Calculated properties

- Ga2 S1 Te2 [Imm2, #44], under biaxial strain of +0.75% in the (100) plane: r²SCAN atomic volume 29.6 Å³/atom
- trilithium nitride [P6/mmm, #191], under biaxial strain of +2.4% in the (0001) plane: PBE0 calculated band-gap energy 2.58 eV; vs measured: unstrained Li3N (P6/mmm): band gap = 2.2 eV (300 K)
- C1 Co1 Fe2 Sc1 [P4/mmm, #123]: HSE06 atomic volume 12.7 Å³/atom
- Au1 Sn1 Zr6 [Pm-3, #200]: AM05 D(E) averaged from about 0.2 eV below to about 0.2 eV above EF 0.603 states/eV per atom
- La1 O4 Sc1 Sr1 [I4mm, #107]: TPSS (remark: doubtful) mh* (harmonic average over directions) 1.153 m₀
- Ga2O6BrCl [R3m]: mTASK calculated Eg^dir 4.949 eV
- Bi1 Sb1 Sc8 Te6 [Fmm2, #42]: r²SCAN atomic volume 26.1 Å³/atom
- BaCaRuInO6 [F-43m]: SevenNet-l3i5 (machine-learned potential) (remark: not the ground state) lowest zone-center optical phonon frequency (negative if imaginary) -197.1 1/cm
- Co2 Ru1 Ta1 [I4/mmm, #139], under biaxial strain of +1.6% in the (001) plane: mBEEF calculated band-gap energy 0.00 eV
- magnesium metasilicate post-perovskite [Cmcm, #63], uniaxial strain ∥ [100]: +2.4%: CHGNet 0.3.0 (machine-learned potential) energy relative to the unstrained structure 5.292 meV/atom, uniaxial stress (+ tensile, − compressive) 8.814 GPa
- Cs4 Cu1 Rb1 Sb2 [R-3m, #166]: PBEsol+D3 calculated Eg^dir 0.837 eV
- Au2 Ba2 Lu1 Te6 Y1 [C2/m, #12]: PET-OMat-S (machine-learned potential) Voigt–Reuss–Hill shear modulus 13.50 GPa, Hill-averaged Young's modulus 35.74 GPa, Poisson's ratio νH in the Hill approximation 0.324, isotropic aggregate VP 2.676 km/s, speed of sound (shear waves, polycrystal) 1.367 km/s, Debye temperature derived from elastic moduli 142.8 K
- Be1 Te2 Zn1 [Pm, #6], Pm ordering, 50% unlike pairs: HSEsol (remark: doubtful: it includes the strain energy of another functional's geometry) energy relative to the Pna21 ordering 12.27 meV/atom
- InAl3As4 [Amm2]: GFN1-xTB (tight binding) energy relative to the Pmm2 ordering 10.16 meV/atom
- Br6 Co1 Pt1 [C2/m, #12], AFM, alternating (010) planes: rVV10 atomic volume 28.1 Å³/atom
- Cu1 Ga1 Mg2 Se4 [I-4, #82], at 6 GPa: AM05 calculated band-gap energy 1.53 eV